* Y3IrGe3 in C2/m: DFT (r2SCAN) (remark: the crystal is unstable) energy to give off solid Y 1.50 eV per Y atom
* PuNi3-type YIr3: DFT (r2SCAN) (remark: the crystal is unstable) energy to give off solid Y 2.57 eV per Y atom
* Y2Ir in Pnma, #62: DFT (r2SCAN) (remark: the crystal is unstable) energy to give off solid Y 0 eV per Y atom